Si(OEt)4 adsorbed on α-cristobalite SiO2(101) with 4.9 F per nm² (coverage 0.61 per nm², intact) was studied in r2SCAN+rVV10, where its shortest nonbonded distance from adsorbate O to surface Si equals 3.24 Å.